Formula, Symmetry, Functional, Volume [Å³/atom]
Mg2Hg5S7, R3m, r2SCAN, 25.0
BiInS3, P2_1/m, PET-OMAD-S (machine-learned potential), 24.6